Computed values

* cubic SrF2 [Fm-3m], (111) surface, 6.8 Å film: PET-OMat-S (machine-learned potential) surface energy σ 0.4 J m-2 [experimental value: surface energy = 0.42 J/m² (single crystal, (111) face, cleavage)]